We ran HSE06 on Rh substituting for Ir (next to 6 Ga and 7 Ir) in Ir2Ga (P2/m) (1 in 16) and found that its substitution energy is -0.5 eV.
We ran r2SCAN+SOC on the (100) surface of Ti2Ga3 (P4/m) (9.3 Å film) and found that its D(E) averaged from about 0.2 eV below to about 0.2 eV above EF is 0.590 states/eV per atom.
When the (110) surface plane of IrW (P4/mmm, No. 123) (film thickness 9.7 Å) is calculated with r2SCAN+SOC, the calculated band-gap energy is 0.0 eV.
When the (100) surface plane of Ga3PtMg (I4mm, No. 107) (film thickness 5.7 Å) is calculated with r2SCAN (remark: doubtful), the work function Φ is 4.0 eV.
When the (110) surface plane of Al5CuMn4 (P4/mmm, No. 123) (film thickness 7.8 Å) is calculated with PBEsol, the net magnetic moment μ is 1.0 μB/atom.
We ran HSE06 on a neutral C interstitial (C_{i}) in CrTi4CN4 (R3m, No. 160) (periodic cell with 40 atoms) (remark: doubtful) and found that its total magnetization of the cell is 9.273 μB.
We ran DD-RSH-CAM on Ca2RbCsAs2 (P4mm, No. 99) and found that its strong optical absorption onset E_onset at 10 μm⁻¹ is 2.970 eV, its reflectance (589 nm) is 19.70 %, its refractive index at a wavelength of 589 nm is 2.596, its extinction coefficient at 589 nm is 0.000, its refractive index at a wavelength of 193 nm is 0.904 and its extinction coefficient at 193 nm is 1.501.
When antifluorite dimagnesium carbide is calculated with evGW0@r2SCAN, the calculated band-gap energy is 1.4 eV.
When a neutral O vacancy (V_{O}) (3-fold site) in NbBiBa2O6 (R3, No. 146) (periodic cell with 30 atoms) is calculated with PBEsol, the mean radial shift ⟨Δr⟩ of the defect's first neighbours (negative if inward) is 0.062 Å and the maximum host-atom displacement is 1.491 Å.
We ran PET-MAD-S 1.6 (machine-learned potential) on the (010) surface plane of AuCsClF2 (C2/m, No. 12) (film thickness 9.8 Å) and found that its surface formation energy is 0.2 J m⁻².
When TiTaSn (I4/mmm) is calculated with rVV10, the formation energy per atom is -0.1 eV atom⁻¹.
When the (100) surface plane of InZrSc2 (I4/mmm, No. 139) (film thickness 10.9 Å) is calculated with r2SCAN, the work function Φ is 3.5 eV.